First-principles data

Compound	Space group	Case	Theory	Remark	Energy of formation [eV/atom]
Bi2Te2Se	R-3m	sheet, 1 layer	r2SCAN+D3(BJ)	doubtful: it includes the strain energy of another functional's geometry	-0.29
Al3GaPSb3	Amm2	-	PET-MAD-S 1.6 (machine-learned potential)	-	-0.32
Co3GdNi2	P6/mmm	-	PET-OMat-S (machine-learned potential)	-	-0.16
Mg2PdZn	P4/mmm	-	GGA-PBEsol	-	-0.41